Computed values

crystal, space group, theory, "ZT_max (p-type, T = 600 K, κph scaled from 300 K)"
CsPN2, C2/c, "derived from AMSET without the carriers' screening of phonons (r2SCAN's bands fitted to HSE06's, with spin-orbit coupling), and from the phonons' Boltzmann equation (r2SCAN)", 0.0196
CuMgAuSiTe4, I-4, "derived from AMSET without the carriers' screening of phonons (r2SCAN's bands fitted to HSE06's, with spin-orbit coupling), and from the phonons' Boltzmann equation (r2SCAN+rVV10)", 1.68